According to r²SCAN, the Mg2 O7 V2 (201̄) surface (C2/m) has a surface formation energy of 0.75 J/m².
At the r²SCAN level, the (11-20) surface of Zr5Sn4 (P63/mcm) shows a surface formation energy of 1.54 J/m².
At the r²SCAN level, the (101) surface of ScHf5N5 (C2/m) shows a surface formation energy of 1.73 J/m².
According to r2SCAN+rVV10, the Au1 Ba1 La1 S3 (011) surface (Cmcm) has a surface formation energy of 0.65 J/m².
According to r2SCAN+rVV10, the Cu1 Hg1 Te2 (114) surface (I4̄2d) has a surface formation energy of 0.42 J/m².
According to r²SCAN, the (10-12) surface of SrPt2B (P6222) has a surface formation energy of 1.14 J/m².
At the r²SCAN level, the chalcopyrite CaGeN₂ (301) surface shows a surface formation energy of 1.66 J/m².
According to r²SCAN, the Be1 Fe1 Pt2 (001) surface (P4/mmm) has a surface formation energy of 2.07 J/m².
At the r2SCAN+rVV10 level, the Cd4 S5 Zn1 (112̄3) surface (R3m) (remark: may be polar) shows a surface formation energy of 0.68 J/m².
At the r2SCAN+rVV10 level, the Ag3 Bi1 Te4 (110) surface (C2/m) shows a surface formation energy of 0.42 J/m².
At the r²SCAN level, the B1 Mn1 Si1 (101) surface (P2₁/m) shows a surface formation energy of 2.25 J/m².
According to r²SCAN, the (113) surface of TaCo4Be3 (P4/mmm) (no spin) has a surface formation energy of 3.10 J/m².
At the r²SCAN level, the Al (100) surface shows a surface formation energy of 1.09 J/m². When Al (Fm-3m) is measured, the mean surface energy is 0.98 J/m² (crystal-vapor).
At the r2SCAN+rVV10 level, the Hg1 In2 Se4 (100) surface (I4̄) shows a surface formation energy of 0.53 J/m².
According to r²SCAN, the Rh1 Sb2 Ti5 (100) surface (I4/mcm) has a surface formation energy of 1.31 J/m².
At the r²SCAN level, the Al3 Fe2 H2 K1 O12 Si2 (001) surface (P1) shows a surface formation energy of 0.31 J/m².